DFT results

Within AM05, the (110) surface of Co5Pd (space group P4/mmm) (5.4 Å film) (remark: doubtful: it includes the strain energy of another functional's geometry) is found to have a specific surface energy of 2.8 J/m^2.